Simulation summary

iridium cadmium aluminum boride Ir4CdAlB4 (C2/m, no. 12) by PBEsol -> mean distance from the Cd site to its 8 nearest neighbours 2.764 Å